{"compound": "SnPb4Ge5", "space_group": "R3m", "method": "DFT-HSE06", "calculated E_gap [eV]": 0.00}